Calculated properties

[ωB97X-D3(BJ)] intermediate formed when RhCl(CO)2 undergoes gas-phase ligand exchange with SiH2Cl2 to yield RhH(CO)2 and SiHCl3, singlet, whose only reacting bonds are the old Rh-Cl and the new Rh-H: r(Si–Cl) for the bond made in the reaction = 4.31 Å, Mayer bond order of the Si–Cl bond formed in the reaction = 0.05
[harmonic transition-state theory on RPBE//rev-vdW-DF2] reaction Mo(acac)3* + O* → Mo(acac)2* + CH3C(O)2CHC(CH3)O* on Mo(110), acac: acetylacetonate (remark: a much lower path may exist; only an estimate, as no saddle converged): log10 of the forward rate constant in s⁻¹ at 200 °C, per site at unit coverages = -6.8, log10 of the forward rate constant in s⁻¹ at 300 °C, per site at unit coverages = -3.2, log10 of the forward rate constant in s⁻¹ at 400 °C, per site at unit coverages = -0.8, log10 of the reverse rate constant in s⁻¹ at 300 °C, per site at unit coverages = 5.3
[r²SCAN+rVV10] amorphous phase of Si2N2O, one Ar atom, at one cell's lowest site, centred 2.42 Å from the nearest atom of the undisturbed glass, closest contact Ar to O 2.61 Å (remark: not checked against measurements; a learned potential made the glass): incorporation energy relative to the isolated gas species (negative if bound) = 0.84 eV, ZPE correction to E_sol = 0.03 eV
[binary-encounter-Bethe (BEB) theory on Hartree-Fock orbitals with an ωB97M-V threshold] gaseous Rh(NH2), name: amidorhodium (remark: not checked against measurements; Hartree-Fock's electronic state may differ from DFT's): k_ion (Maxwellian electrons, k_BT = 2 eV) = 6.2e-16 m³/s, k_ion (Maxwellian electrons, k_BT = 3 eV) = 3.7e-15 m³/s, k_ion (Maxwellian electrons, k_BT = 5 eV) = 1.8e-14 m³/s, k_ion (Maxwellian electrons, k_BT = 10 eV) = 7.6e-14 m³/s
[DD-r²SCAN] low quartz (silica), hydrogen–nitrogen complex (H_i–N_O), in its lowest form at each charge (remark: the supercell may bias an open shell's anisotropy; not checked against measurements): lowest principal value of the elastic dipole tensor for q = +1, E_F = E_VBM (positive = expansive) = -1.1 eV, elastic dipole P_mid (intermediate eigenvalue, positive for outward expansion of the crystal), charge +1, E_F = VBM = 0.0 eV, most positive principal value of the elastic dipole tensor for charge state +1, Fermi level pinned at the VBM (positive for an expansive defect) = 2.5 eV
[ωB97X-D3(BJ)] gaseous PMe2(iPr), name: isopropyldimethylphosphine: Hirshfeld charge of the phosphorus atom = 0.09 e, Hirshfeld charge on each CH3 ligand = -0.03 e, Hirshfeld charge on the isopropyl group = -0.03 e
[DFT (r2SCAN)] amorphous In-Ga-Zn oxide (In:Ga:Zn = 3:1:1), In atom (bonded to 6 O; 3.86 Å from the defect) at an O vacancy holding one H (charge +1; as H on metal; the missing O was bonded to 3 In and 1 Ga; nearest metals Ga at 2.0 Å, In at 2.3 Å, In at 2.4 Å, In at 2.5 Å and In at 2.9 Å) (remark: such values missed their lab check, which had only other elements; a learned potential made the glass): C_Q (e²qQ/h) of ¹¹⁵In = 230 MHz, quadrupolar asymmetry = 0.88
[RPBE] single Ru adatom on Rh(111) covered by one pseudomorphic Co layer (remark: not checked against measurements; it's partly embedded in the top layer; functionals disagree on its spin; the added element's arrangement is assumed): lowest-barrier direction's hop activation energy = 0.048 eV
[PBEsol ΔSCF on r²SCAN+rVV10 geometries] bare monoclinic-phase HfO2 (001) substrate, surface Hf atom (bonded to 4 O, and to Cl of the adsorbate; 0.8 Å below the adsorbate-free surface's top heavy atom) beside reacted HCl (split into Cl (on Hf) and H (on O)), coverage 0.95 per nm² (remark: its lab check passed, but had no case like this; the surface is metastable, as it has a lower form; other products may be lower; less sure for a transition metal in a compound): E_B(Hf 4f7/2) − E_B(substrate Hf 4f7/2) = -0.01 eV
[DFT (r2SCAN)] regular Zn–O bond near the interface between amorphous In3GaZn2O8 and amorphous HfO2 on top of it, 0.9 Å into the amorphous HfO2 from interface 1, total charge 0, reaction: among the atoms of Zn-O + HF, a step that breaks O-H and Hf-O and forms Zn-O, O-Hf and O-H (remark: one path at one site in one model; not checked against measurements): reaction energy = -0.54 eV
[LC-ωPBE-D3(BJ)/SMD//B3LYP-D4] reaction in which H2O2 in water oxidizes the gallium–arsenic bond of the GaAs model cluster Ga(OH)2(H2O)-AsH2, 4 further explicit waters, etchant at 1 mol/L, multistep oxidation (remark: this method missed its lab check; the metal has fewer neighbors than in many solids, so may react far more easily than its film; the metal may hold too few waters; ωB97M-V's barriers on metals are below measured ones): free energy of activation ΔG_act (25 °C, max. rise from reactants or any prior minimum) = 127.1 kJ mol⁻¹, log10 of the Eyring rate constant per bond (s⁻¹) at 25 °C and 1 M etchant = -9.5
[r²SCAN+rVV10] perovskite polymorph of KNbO3, (001) film at -1% biaxial strain, space group Cm (remark: not checked against measurements; functionals give different space groups): average bond length d_av of K = 2.821 Å, shortest bond distance involving potassium = 2.748 Å, effective coordination number (ECN) of potassium = 11.8, maximum displacement d_max of K from its ideal site = 0.11 Å, average bond length d_av of Nb = 1.966 Å, shortest bond distance involving niobium = 1.863 Å
[LAK on r²SCAN geometries] InGaZnO4 (amorphous, low density, 5.53 g/cm³), O atom (bonded to 1 In, 2 Ga and 1 Zn at 1.91 to 2.23 Å), defect-free, quenched sample 6 (remark: such values missed their lab check; a learned potential made the glass): ¹⁷O quadrupolar coupling constant C_Q = 2.61 MHz
[RPBE ΔSCF on r²SCAN+rVV10 geometries] bare RuAl(110), F atom (bonded to C, and to Ru of the surface) of intact adsorbed CF3, coverage 1.00 per nm² (remark: not checked against measurements; at best metastable, as a reacted form is lower): F 1s binding energy shift relative to F bonded to H in gas-phase HF (work function of the adsorbate-free surface added) = -4.32 eV
[rev-vdW-DF2] the transition state for diffusion of H into the Si-terminated MnP-type RhSi(011) surface, axes b < a < c, 1.3 H atoms/nm², between its most stable site up to 2.15 Å deep and that 2.15 to 4.3 Å deep: lower frequency of the two H modes orthogonal to the reaction coordinate in a rigid host = 1044 cm⁻¹, H vib. freq. (fixed host, higher of 2 modes ⊥ to path) = 1902 cm⁻¹
[RPBE] face-centered cubic iridium, diffusion of iridium-site gold via iridium vacancies, path: the lowest for long-range travel: migration energy ΔE_m = 2.58 eV
[hybrid DFT (HSE06)] zinc-blende gallium arsenide (#216), interstitial titanium (Ti_i) (remark: a lower state may be missing; this method missed its lab check on levels): emission FWHM at 300 K for electron capture in charge state +2 = 0.20 eV
[r²SCAN+rVV10//rev-vdW-DF2] elementary step NH2* + * → NH* + H* on Al3Ti(110) with Al termination (remark: not checked against measurements): reaction energy with each species adsorbed separately = -0.12 eV
[r²SCAN+rVV10] polar Pca2₁ HfO2 containing Sc on 12.5% of cation sites together with compensating O-site vacancies on 3.12% of O sites, (111) film at +2% biaxial strain, one quasi-random Hf28Sc4O62 cell: effective CN of Sc = 6.0, average first-shell bond length of Sc = 2.139 Å, effective CN of Hf = 6.5, average first-shell bond length of Hf = 2.132 Å, effective CN of O = 3.4, average first-shell bond length of O = 2.133 Å
[r²SCAN ΔSCF on r²SCAN+rVV10 geometries] bare (110)-oriented tungsten surface, C atom (bonded to 3 H and N; one of 2 alike) of intact adsorbed 1,3-dimethylimidazol-2-ylidene, coverage 0.88 per nm² (remark: not checked against measurements): core-level C 1s binding-energy shift (relative to C bonded to 3 H and N in gaseous IMe, after adding the adsorbate-free surface's work function) = -0.75 eV, initial-state part of the C 1s shift (relative to C bonded to 3 H and N in gaseous IMe, after adding the adsorbate-free surface's work function) = 1.59 eV, final-state (screening) part of the C 1s shift (relative to C bonded to 3 H and N in gaseous IMe, after adding the adsorbate-free surface's work function) = -2.34 eV
[HSE06 on r²SCAN geometries] amorphous In2O3, O atom (bonded to 4 In; 3.52 Å from the defect) at an O vacancy (charge 0; the missing O was bonded to 4 In; nearest metals In at 2.0 Å, In at 2.0 Å, In at 2.4 Å, In at 2.7 Å and In at 4.0 Å) (remark: such values missed their lab check; a learned potential made the glass; it may ionize in a larger cell): ¹⁷O quadrupolar coupling constant C_Q = -2.53 MHz
[rev-vdW-DF2//r²SCAN+rVV10] β-ZrF4(100), reaction Zr* + 4 F* + 2 HI(g) → Zr vacancy + ZrF2I2(g) + 2 HF(g) at a top Zr atom (originally bonded to 6 F), 1.54 nm² cell (remark: r2SCAN+rVV10 missed its lab check on which materials etch): overall reaction energy, normalised to the number of atoms removed = 3.28 eV
[r²SCAN+rVV10] hydroxylated monoclinic ZrO2 (-111) surface with a bridging OH density of 4.5 nm⁻², reaction MoCl5 → MoCl4* + Cl* at a full inhibitor layer of butylphosphonic acid (bound by BuPO3H2 + OH* → PC4H10O3* + H2O; 4.5 per nm²), less one molecule per cell,, 1.33 nm² cell (remark: not checked against measurements; an unconfirmed saddle; the reference layer relaxed to a lower form): transition-state energy relative to the separated reactants = 0.80 eV, activation barrier from the adsorbed state = 1.48 eV, ΔE‡ shift of the TS level by the inhibitor (inhibited − uninhibited, best site on each) = 3.73 eV
[RPBE on r²SCAN geometries] cubic titanium nitride (#225), Pd dissolved, rich limits set by the pure elements or spontaneous vacancies, ignoring other compounds (remark: the same calculation in r2SCAN missed its lab check): equilibrium activation energy for diffusion by the N vacancy mechanism, relative to its most stable site (Ti-rich limit) = 3.13 eV, Q (V_N mechanism, equilibrium, N-rich, from the most stable site) = 7.54 eV